Computed values

According to HSE06 on r2SCAN geometries, an H atom (neighbours Zn at 1.67 Å (which has 3 O), In at 2.07 Å (5 O); nearest O at 2.67 and 2.75 Å) at interstitial H (charge -1; as H on metal; nearest metals Zn at 1.7 Å, In at 2.1 Å, In at 3.0 Å, Zn at 3.3 Å and In at 3.9 Å) in indium zinc oxide (amorphous, 2 In per 1 Zn) (remark: such values missed their lab check, which had only other elements; a learned potential made the glass; usually not the lowest form at this charge) has a NQCC C_Q for ²H of 0.042 MHz and an EFG asymmetry parameter η of 0.75.

At the LAK on r2SCAN geometries level, an H atom (of a hydroxyl; nearest O at 1.025 and 1.52 Å; its O has Zn at 1.99 Å (which has 3 O), In at 2.17 Å (6 O), In at 2.30 Å (6 O)) at interstitial H (charge -1; as a hydroxyl; nearest metals Zn at 2.3 Å, Zn at 2.5 Å, In at 2.6 Å, In at 2.6 Å and In at 2.8 Å) in amorphous In-Zn oxide (In:Zn = 1:2) (remark: such values missed their lab check, which had only other elements; a learned potential made the glass; it may ionize in a larger cell; metals trap two of the electrons, and in HSE06 such forms are almost never as stable as charge +1; includes a lasting rearrangement of the glass) shows a NQCC C_Q for ²H of 0.134 MHz and an EFG asymmetry parameter η of 0.02.

At the HSE06 on r2SCAN geometries level, an H atom (neighbours Zn at 1.74 Å (which has 2 O), Zn at 1.79 Å (3 O), Zn at 2.09 Å (4 O), Zn at 2.17 Å (4 O); nearest O at 2.51 and 2.59 Å) at an O vacancy holding one H (charge -1; as H on metal; the missing O was bonded to 1 In and 2 Zn; nearest metals Zn at 1.2 Å, In at 1.8 Å, Zn at 2.0 Å, Zn at 3.2 Å and Zn at 3.3 Å) in a-InGaZnO (In:Ga:Zn = 2:1:3) (remark: such values missed their lab check, which had only other elements; a learned potential made the glass; it may ionize in a larger cell; metals trap two of the electrons, and in HSE06 such forms are almost never as stable as charge +1) shows a NQCC C_Q for ²H of -0.037 MHz and an EFG asymmetry parameter η of 0.57.

At the HSE06 on r2SCAN geometries level, an H atom (neighbours Ga at 1.59 Å (which has 3 O), Ga at 2.02 Å (4 O); nearest O at 2.35 and 2.50 Å) at an O vacancy holding two H (charge +2; as one H on metal and a hydroxyl; the missing O was bonded to 3 Ga; nearest metals Ga at 1.8 Å, Ga at 2.1 Å, Ga at 2.1 Å, Ga at 3.1 Å and Ga at 3.6 Å) in indium gallium oxide (amorphous, 1 In per 5 Ga) (remark: such values missed their lab check, which had only other elements; a learned potential made the glass) shows a NQCC C_Q for ²H of 0.076 MHz and an EFG asymmetry parameter η of 0.34.

According to LAK on r2SCAN geometries, an H atom (neighbours Ga at 1.64 Å (which has 2 O), Zn at 1.72 Å (3 O); nearest O at 2.44 and 2.52 Å) at an O vacancy holding one H (charge -1; as H on metal; the missing O was bonded to 2 Ga and 1 Zn; nearest metals Ga at 1.2 Å, Ga at 1.8 Å, Zn at 2.1 Å, Ga at 3.4 Å and Ga at 3.7 Å) in gallium zinc oxide (amorphous, 1 Ga per 1 Zn) (remark: such values missed their lab check, which had only other elements; a learned potential made the glass; metals trap two of the electrons) has a NQCC C_Q for ²H of 0.081 MHz and an EFG asymmetry parameter η of 0.27.

According to r²SCAN, an H atom (of a hydroxyl; nearest O at 0.967 and 2.19 Å; its O has Zn at 2.02 Å (which has 4 O), Zn at 2.11 Å (5 O), Ga at 2.23 Å (4 O)) at interstitial H (charge -1; as a hydroxyl; nearest metals Ga at 2.5 Å, Zn at 2.5 Å, Zn at 2.5 Å, Ga at 3.0 Å and Ga at 3.0 Å) in gallium zinc oxide (amorphous, 2 Ga per 1 Zn) (remark: such values missed their lab check, which had only other elements; a learned potential made the glass; metals trap two of the electrons; includes a lasting rearrangement of the glass) has a NQCC C_Q for ²H of 0.299 MHz and an EFG asymmetry parameter η of 0.05.

According to HSE06 on r2SCAN geometries, an H atom (neighbours Zn at 1.70 Å (which has 3 O), In at 1.94 Å (6 O); nearest O at 2.61 and 2.73 Å) at an O vacancy holding one H (charge +1; as H on metal; the missing O was bonded to 2 In and 2 Zn; nearest metals In at 1.9 Å, Zn at 2.0 Å, Zn at 2.4 Å, In at 2.6 Å and Ga at 3.5 Å) in a-InGaZnO (In:Ga:Zn = 5:1:3) (remark: such values missed their lab check, which had only other elements; a learned potential made the glass) has a NQCC C_Q for ²H of 0.065 MHz and an EFG asymmetry parameter η of 0.10.

According to LAK on r2SCAN geometries, an H atom (neighbours Zn at 1.61 Å (which has 3 O), Zn at 1.64 Å (3 O); nearest O at 2.50 and 2.71 Å) at interstitial H (charge -1; as H on metal; nearest metals Zn at 1.6 Å, Zn at 1.6 Å, In at 2.9 Å, In at 2.9 Å and In at 3.2 Å) in indium zinc oxide (amorphous, 1 In per 1 Zn) (remark: such values missed their lab check, which had only other elements; a learned potential made the glass; usually not the lowest form at this charge; includes a lasting rearrangement of the glass) has a NQCC C_Q for ²H of 0.065 MHz and an EFG asymmetry parameter η of 0.58.

At the LAK on r2SCAN geometries level, an H atom (neighbours Zn at 1.78 Å (which has 4 O), In at 1.85 Å (5 O); nearest O at 2.27 and 2.36 Å) at an O vacancy with one H 2.3 Å away (charge -1; as H on metal; the missing O was bonded to 1 In, 2 Ga and 1 Zn; the metals nearest to the vacant site are Ga at 1.6 Å, In at 1.7 Å, Ga at 2.5 Å, Zn at 2.6 Å and In at 3.7 Å) in a-InGaZnO (In:Ga:Zn = 1:2:1) (remark: such values missed their lab check, which had only other elements; a learned potential made the glass; metals trap two of the electrons, and in HSE06 such forms are almost never as stable as charge +1) shows a NQCC C_Q for ²H of 0.068 MHz and an EFG asymmetry parameter η of 0.19.

According to HSE06 on r2SCAN geometries, an H atom (of a hydroxyl; nearest O at 0.984 and 2.70 Å; its O has Zn at 2.04 Å (which has 5 O), Zn at 2.06 Å (4 O), In at 2.21 Å (5 O); H at 1.61 Å) at two interstitial H from a split H2 (charge 0; as one H on metal and a hydroxyl; the metals nearest to either H are Zn at 1.7 Å, In at 2.1 Å, Zn at 2.5 Å, Zn at 2.5 Å and In at 2.7 Å) in amorphous InGaZnO$_4$ cooled from the melt at 270 K/ps (remark: such values missed their lab check, which had only other elements; a learned potential made the glass) has a NQCC C_Q for ²H of 0.245 MHz and an EFG asymmetry parameter η of 0.04.

At the LAK on r2SCAN geometries level, an H atom (of a hydroxyl; nearest O at 0.972 and 1.89 Å; its O has Ga at 1.97 Å (which has 4 O), Ga at 2.22 Å (5 O), Zn at 2.22 Å (5 O)) at interstitial H (charge -1; as a hydroxyl; nearest metals Ga at 2.2 Å, Zn at 2.5 Å, Ga at 2.5 Å, Ga at 2.7 Å and Ga at 3.1 Å) in amorphous Ga-Zn oxide (Ga:Zn = 5:1) (remark: such values missed their lab check, which had only other elements; a learned potential made the glass; metals trap two of the electrons; includes a lasting rearrangement of the glass) shows a NQCC C_Q for ²H of 0.267 MHz and an EFG asymmetry parameter η of 0.06.

According to HSE06 on r2SCAN geometries, an H atom (neighbours In at 1.98 Å (which has 4 O), In at 2.01 Å (5 O); nearest O at 2.68 and 2.70 Å) at an O vacancy holding one H (charge +1; as H on metal; the missing O was bonded to 2 In, 1 Ga and 1 Zn; nearest metals In at 2.0 Å, In at 2.1 Å, Ga at 2.7 Å, Zn at 2.9 Å and Zn at 3.0 Å) in a-InGaZnO (In:Ga:Zn = 3:2:1) (remark: such values missed their lab check, which had only other elements; a learned potential made the glass) has a NQCC C_Q for ²H of 0.040 MHz and an EFG asymmetry parameter η of 0.32.

According to HSE06 on r2SCAN geometries, an H atom (neighbours Ga at 1.82 Å (which has 4 O), In at 2.10 Å (5 O); nearest O at 2.35 and 2.55 Å) at interstitial H (charge -1; as H on metal; nearest metals Ga at 1.8 Å, In at 2.1 Å, Ga at 2.5 Å, Zn at 2.6 Å and Ga at 2.6 Å) in a-InGaZnO (In:Ga:Zn = 1:3:2) (remark: such values missed their lab check, which had only other elements; a learned potential made the glass; usually not the lowest form at this charge) has a NQCC C_Q for ²H of 0.025 MHz and an EFG asymmetry parameter η of 0.72.

At the LAK on r2SCAN geometries level, an H atom (neighbours Zn at 1.66 Å (which has 3 O), Zn at 1.71 Å (3 O); nearest O at 2.68 and 2.96 Å) at an O vacancy holding one H (charge +1; as H on metal; the missing O was bonded to 4 Zn; nearest metals Zn at 1.7 Å, Zn at 1.9 Å, Zn at 2.1 Å, Zn at 2.4 Å and Zn at 3.4 Å) in amorphous Ga-Zn oxide (Ga:Zn = 1:2) (remark: such values missed their lab check, which had only other elements; a learned potential made the glass) shows a NQCC C_Q for ²H of 0.053 MHz and an EFG asymmetry parameter η of 0.70.

According to LAK on r2SCAN geometries, an H atom (neighbours Ga at 1.72 Å (which has 4 O), In at 2.11 Å (5 O); nearest O at 2.43 and 2.49 Å) at interstitial H (charge -1; as H on metal; nearest metals Ga at 1.7 Å, In at 2.1 Å, Ga at 2.5 Å, Ga at 3.1 Å and Ga at 3.4 Å) in indium gallium oxide (amorphous, 1 In per 2 Ga) (remark: such values missed their lab check, which had only other elements; a learned potential made the glass; usually not the lowest form at this charge) has a NQCC C_Q for ²H of 0.036 MHz and an EFG asymmetry parameter η of 0.76.